Crystal	Symmetry	System	Method	Remark	Substitution energy [eV]
rhombohedral Ti2CSb	R-3m, #166	B at the C position (BC), 1 in every 7 substituted	r2SCAN+SOC	-	0.83
rhombohedral Al6C3N2	R-3m, #166	Cr at the Al position (CrAl) (next to 3 C), 1 in every 18 substituted	DFT-r2SCAN	doubtful	1.67
breyite (CaSiO3)	P-1, #2	Se at the O position (SeO) (site 1 of 9), 1 in every 36 substituted	SevenNet-l3i5 (machine-learned potential)	-	5.00
cubic ScAgZnAl	F-43m, #216	Ga at the Al position (GaAl), 1 in every 8 substituted	PET-OMat-S (machine-learned potential)	-	0.15
delafossite AgAlO2	R-3m, #166	Co at the Al position (CoAl), 1 in every 16 substituted	DFT (LDA)	doubtful: it includes the strain energy of another functional's geometry	4.94
AgGaP2Se6	P-31c	Ge substituting for Ga, 1 in 4	HSE06+D3(BJ)	-	1.41
tetragonal MgZr2As2	P4/mbm, #127	W at the Zr position (WZr), 1 in every 12 substituted	r2SCAN+SOC	doubtful: it includes the strain energy of another functional's geometry	3.59
stannite Cu2ZnGeSe4	-	Sb at the Se position (SbSe), 1 in every 16 substituted	r2SCAN+D3(BJ)+SOC	doubtful: it includes the strain energy of another functional's geometry	1.41
tetragonal MgWRh2	P4/mmm, #123	Ta at the W position (TaW), 1 in every 8 substituted	r2SCAN+SOC	-	-1.12
Zr6AlTe2	P31m	P substituting for Te, 1 in 6	DFT-HSE06	-	-1.06
monoclinic ordered K1.5Na0.5ZnSn	Pm, #6	Sr at the K position (SrK) (site 3 of 3), 1 in every 12 substituted	PET-OMat-S (machine-learned potential)	-	-0.36
tetragonal Nb3B2	P4/mbm, #127	Sn at the Nb position (SnNb) (6-fold site), 1 in every 18 substituted	vdW-DF3-opt2	-	4.01
hexagonal Zr6IrSn2	P-62m, #189	As at the Sn position (AsSn), 1 in every 6 substituted	DFT-PBEsol	-	-1.21
monoclinic Sr5CaO6	C2/m, #12	S at the O position (SO) (site 2 of 2), 1 in every 24 substituted	DFT-HSE06	-	2.28
tetragonal La4InTe3	I4/mmm, #139	Pb at the In position (PbIn), 1 in every 4 substituted	DFT-HSE06	-	-0.65
cubic K4MnCl6	Im-3m, #229	I at the Cl position (ICl), 1 in every 18 substituted	DFT-HSE06	-	0.92
orthorhombic MgSc3Au2	Pmc2_1, #26	Sn at the Mg position (SnMg), 1 in every 4 substituted	mBEEF	doubtful: it includes the strain energy of another functional's geometry	-0.23
cubic VRh3	Pm-3m, #221	Na at the vanadium position (Na_V), 1 in every 8 substituted	DFT-HSE06	-	2.98
monoclinic ordered InP0.375As0.25Sb0.375	Cm, #8	C at the P position (CP) (site 1 of 3), 1 in every 9 substituted	DFT-HSE06	doubtful: the cell isn't fully relaxed	3.66
tetragonal K4Ru2OCl10	I4/mmm, #139	Se at the Cl position (SeCl) (1-fold site), 1 in every 20 substituted	MACE-MPA-0 (machine-learned potential)	-	1.81
orthorhombic BeSiN2	Pna21	Ag substituting for Si, 1 in 8	PET-OMat-S (machine-learned potential)	-	9.91
RhNiAl2	P4/mmm	Fe substituting for Al (site 1 of 2), 1 in 12	DFT-r2SCAN	-	1.51
C15 NbCr2	Fd-3m, #227	Pb at the Nb position (PbNb), 1 in every 8 substituted	rev-vdW-DF2	doubtful: it includes the strain energy of another functional's geometry	1.96
Hf3TiAl8	R3m	Nb substituting for Ti, 1 in 4	OFR2	doubtful: it includes the strain energy of another functional's geometry	0.17
Mo2CoNiSi2	R3m	Zn substituting for Si (4-fold site), 1 in 8	DFT-HSE06	doubtful: it includes the strain energy of another functional's geometry	0.84
monoclinic AuSb3Se3	P2_1/m, #11	Bi at the Sb position (BiSb) (next to 2 Au and 3 Se), 1 in every 12 substituted	r2SCAN+D4	doubtful: it includes the strain energy of another functional's geometry	-0.03
orthorhombic MnAlF5	Cmcm, #63	Si at the Al position (SiAl), 1 in every 6 substituted	DFT-HSE06	doubtful: it includes the strain energy of another functional's geometry	5.65
CdI2-type SiS2	-	Cu at the Si position (CuSi), 1 in every 9 substituted	rev-vdW-DF2	-	2.18
1T-PtSe2	-	Fe at the Pt position (FePt), 1 in every 9 substituted	r2SCAN+rVV10	-	0.71
A-site-ordered perovskite LaRu4Cu3O12	-	P at the O position (PO), 1 in every 24 substituted	DFT-r2SCAN	-	3.04
monoclinic LaRh2PtB	P2/m, #10	Hf at the La position (HfLa), 1 in every 6 substituted	DFT-r2SCAN	-	0.18
orthorhombic La2Pd3AgP4	C222, #21	Cu at the Pd position (CuPd) (4-fold site), 1 in every 9 substituted	DFT-PBEsol	-	0.84